Within PBEsol, rock-salt HfN in Fm-3m is found to have a DOS within ~0.4 eV of EF of 0.306 states/eV per atom.
Within PBEsol, Hf2GeSiO8 in Cmmm, no. 65 is found to have a cell volume per atom of 11 Å^3/atom.
TlGaSeTe in R3m was studied in PBE+D3(BJ), where its cell volume per atom equals 30 Å^3/atom.
Al2GaInP4 in Pm, no. 6 (superlattice with 3/3 periodicity) was studied in PBEsol, where its mean nearest-neighbour (NN) distance of gallium for a coordination number of 4 equals 2.387 Å and its mean nearest-neighbour (NN) distance of indium for a coordination number of 4 equals 2.511 Å.
An ultrathin sheet of MoSTe (parallel bilayer, S-on-Mo stacking) was studied in PBE+D3(BJ) (remark: doubtful), where its electron affinity χ equals 3.3 eV.
An ultrathin sheet of molybdenum disulfide (MoS2) (180°-twisted bilayer, S-on-Mo stacking) was studied in PBE+D3(BJ), where its ionization potential (IP) equals 5.4 eV.
Within MACE-MPA-0 (machine-learned potential), AlB2N3 in P3m1, no. 156 is found to have a cell volume per atom of 8 Å^3/atom.
NaAgCl2 in P4/mmm (1 + 1 superlattice) was studied in r²SCAN+D3(BJ), where its CBM effective mass equals 0.32 m_e.
Within MACE-MPA-0 (machine-learned potential), PtPdGeSi in P2_1, no. 4 (superlattice with 2/2 periodicity) is found to have a cell volume per atom of 16 Å^3/atom.
NiPdSi2 in Pmmn, no. 59 was studied in r²SCAN, where its DOS within ~0.4 eV of EF equals 0.264 states/eV per atom.
indium antimonide (InSb) was studied in PET-OMat-S (machine-learned potential), where its bulk modulus equals 37 GPa. In the lab, it shows a bulk modulus of 48.31 GPa.
Ta4NiCo in P4/mmm, no. 123 (superlattice with 1/1 periodicity) was studied in PBE, where its DOS within ~0.4 eV of EF equals 1.167 states/eV per atom, its spin polarization ratio near the Fermi energy equals 5.92 % and its largest atomic spin magnetic moment equals 0.618 μ_B.
WMoSe2Te2 in P3m1 was studied in rev-vdW-DF2, where its cell volume per atom equals 23 Å^3/atom.
Within r²SCAN, GaSrSi in Pmna, no. 53 (superlattice with 2/2 periodicity) is found to have a cell volume per atom of 24 Å^3/atom.
FeCoPt4Ni2 in Pmmm (1 + 1 superlattice) was studied in PET-OMat-S (machine-learned potential), where its ΔEf equals -0.2 eV atom⁻¹.
Within PBE+D3(BJ), an ultrathin sheet of tungsten disulfide (WS2) is found to have an ionization potential (IP) of 5.7 eV.